{"formula": "S at the coincidence interface of Cu(111) with two sheets of 2H-MoS2", "case": "Γ = 1/1.04 atoms/nm², 19:12 interface supercell, twisted by 6.6°, MoS2 lattice strained -0.2% and -0.2%", "xc": "r²SCAN+rVV10", "remark": "not checked against measurements; an idealized interface, with no sites tried inside the MoS2; includes a transfer of charge that parted faces wouldn't have", "free-surface segregation energy from a substitutional site in bulk Cu (negative if bound) (solute on the MoS2 fracture surface) [eV]": 0.51}
{"formula": "Pd at the coincidence interface of Cu(111) with Ti(0001)", "case": "one solute atom per 0.66 nm², matched at 4:3 surface cells, rotated by 30°, Ti strained by -0.6% and -0.6%", "xc": "r²SCAN", "remark": "not checked against measurements; an idealized interface, with no sites tried inside the Ti; the conductor would break within itself first", "free-surface segregation energy from a substitutional site in bulk Cu (negative if bound) (solute on the Ti fracture surface) [eV]": -0.40}
{"formula": "scandium at the coincidence-lattice interface of copper (111) with the (0001) face of β-phase Si3N4", "case": "Γ = 1/0.50 atoms/nm², 9:1 interface supercell, twisted by 0°, Si3N4 lattice strained -0.3% and -0.3%", "xc": "r²SCAN", "remark": "not checked against measurements; an idealized interface, with no sites tried inside the Si3N4; the conductor would break within itself first; the fracture surfaces are metastable", "free-surface segregation energy from a substitutional site in bulk Cu (negative if bound) (solute on the Cu fracture surface) [eV]": -0.72}
{"formula": "Bi at the Σ13 (431)[-111] symmetric tilt grain boundary in fcc Cu", "case": "area per solute atom of 0.98 nm²", "xc": "r²SCAN", "remark": "not checked against measurements", "free-surface segregation energy from a substitutional site in bulk Cu (negative if bound) (solute left where the cleavage finds it) [eV]": -2.63}
{"formula": "Mn at the Cu(111)/Ta-terminated rock-salt TaN(111) coincidence interface", "case": "Γ = 1/0.72 atoms/nm², 13:9 interface supercell, twisted by 13.9°, TaN lattice strained -2.3% and -2.3%", "xc": "r²SCAN", "remark": "not checked against measurements; an idealized interface, with no sites tried inside the TaN; the partner has distorted; the conductor would break within itself first", "free-surface segregation energy from a substitutional site in bulk Cu (negative if bound) (solute on the TaN fracture surface) [eV]": -0.08}
{"formula": "interfacial Fe at coincident Cu(111)/Ru(0001)", "case": "1 solute per 0.72 nm², 13:12 surface unit cell match, twist angle 16.1°, Ru strain -2.7% and -2.7%", "xc": "r²SCAN", "remark": "not checked against measurements; an idealized interface, with no sites tried inside the Ru; the conductor would break within itself first", "free-surface segregation energy from a substitutional site in bulk Cu (negative if bound) (solute on the Ru fracture surface) [eV]": 0.03}
{"formula": "Zn at the Cu(111)/Al-terminated wurtzite AlN(0001) coincidence interface", "case": "Γ = 1/0.72 atoms/nm², 13:9 interface supercell, twisted by 13.9°, AlN lattice strained -2.2% and -2.2%", "xc": "r²SCAN", "remark": "not checked against measurements; an idealized interface, with no sites tried inside the AlN; the conductor would break within itself first; includes a transfer of charge that parted faces wouldn't have", "free-surface segregation energy from a substitutional site in bulk Cu (negative if bound) (solute on the AlN fracture surface) [eV]": 0.35}
{"formula": "niobium at the coincidence-lattice interface of copper (111) with the titanium-terminated (111) face of TiN", "case": "Γ = 1/0.66 atoms/nm², 4:3 interface supercell, twisted by 30°, TiN lattice strained -2.4% and -2.4%", "xc": "r²SCAN", "remark": "not checked against measurements; an idealized interface, with no sites tried inside the TiN; the conductor would break within itself first", "free-surface segregation energy from a substitutional site in bulk Cu (negative if bound) (solute on the Cu fracture surface) [eV]": -0.03}
{"formula": "Nb at the coincidence interface of Cu(111) with bcc Ta(110)", "case": "1 solute per 0.78 nm², 14:10 surface unit cell match, twist angle 10.2°, Ta strain 3.1% and -2.7%", "xc": "r²SCAN", "remark": "not checked against measurements; an idealized interface, with no sites tried inside the Ta; the conductor would break within itself first", "free-surface segregation energy from a substitutional site in bulk Cu (negative if bound) (solute on the Ta fracture surface) [eV]": -0.07}